Simulation summary

HfIrSn [P-62m, hexagonal]
functional: r²SCAN, from the Fermi surface
average Drude plasma frequency: 2.97 eV

HfIr3 [Pm-3m]
functional: r²SCAN, from the Fermi surface
average Drude plasma frequency: 5.94 eV

Heusler Rh2MnSn [Fm-3m, cubic]
functional: r²SCAN, from the Fermi surface
average Drude plasma frequency: 4.84 eV

NbNiAl [Amm2, orthorhombic]
functional: r²SCAN, from the Fermi surface
average Drude plasma frequency: 2.31 eV

Ca2Rh2Al [Immm, orthorhombic]
functional: r²SCAN, from the Fermi surface
average Drude plasma frequency: 4.71 eV

HfCuGe [I4/mmm, tetragonal]
functional: r²SCAN, from the Fermi surface
average Drude plasma frequency: 4.39 eV

UCo2Si2 [I4/mmm]
functional: r²SCAN, from the Fermi surface
average Drude plasma frequency: 3.88 eV

Tb2Ni2In [Cmmm, orthorhombic]
functional: r²SCAN, from the Fermi surface
average Drude plasma frequency: 4.36 eV

FeCuAl [P4/nmm, tetragonal]
functional: r²SCAN, from the Fermi surface
average Drude plasma frequency: 5.86 eV

MoAl6 [Cmcm, orthorhombic]
functional: r²SCAN, from the Fermi surface
average Drude plasma frequency: 3.31 eV

LaNi2Al3 [P6/mmm]
functional: r²SCAN, from the Fermi surface
average Drude plasma frequency: 4.85 eV

Mg2Ir5GeB2 [P4/mbm]
functional: r²SCAN, from the Fermi surface
average Drude plasma frequency: 3.84 eV

Ni4Si [I4/m, tetragonal]
functional: r²SCAN, from the Fermi surface
average Drude plasma frequency: 4.49 eV

La3Cu4 [Cmcm]
functional: r²SCAN, from the Fermi surface
average Drude plasma frequency: 2.85 eV

Ba2Rh2Sn [C2/c]
functional: r²SCAN, from the Fermi surface
average Drude plasma frequency: 2.48 eV

Pt2CuIn [P4/mmm]
functional: r²SCAN, from the Fermi surface
average Drude plasma frequency: 5.20 eV

Mn2Al5 [P6_3/mmc, hexagonal]
functional: r²SCAN, from the Fermi surface
average Drude plasma frequency: 1.97 eV

CaLu2Co9 [R-3m, rhombohedral]
functional: r²SCAN, from the Fermi surface
average Drude plasma frequency: 3.18 eV

Lu2FeAl3 [R-3m, rhombohedral]
functional: r²SCAN, from the Fermi surface
average Drude plasma frequency: 4.34 eV

Heusler Rh2MnGe
functional: r²SCAN, from the Fermi surface
average Drude plasma frequency: 4.68 eV

ErFe2Co3 [P6/mmm, hexagonal]
functional: r²SCAN, from the Fermi surface
average Drude plasma frequency: 4.36 eV

LaIr6Si4 [P-6m2]
functional: r²SCAN, from the Fermi surface
average Drude plasma frequency: 2.63 eV

MnIr3 [I4/mmm]
functional: r²SCAN, from the Fermi surface
average Drude plasma frequency: 5.24 eV

HfNb2C2 [R-3m, rhombohedral]
functional: r²SCAN, from the Fermi surface
average Drude plasma frequency: 3.81 eV

Mn3Ge5 [P-4n2]
functional: r²SCAN, from the Fermi surface
average Drude plasma frequency: 2.05 eV

ScRh2Sn2 [P4/nmm, tetragonal]
functional: r²SCAN, from the Fermi surface
average Drude plasma frequency: 3.88 eV

TaGe [P2_13, cubic]
functional: r²SCAN, from the Fermi surface
average Drude plasma frequency: 4.37 eV

CaRh [Cmcm, orthorhombic]
functional: r²SCAN, from the Fermi surface
average Drude plasma frequency: 4.11 eV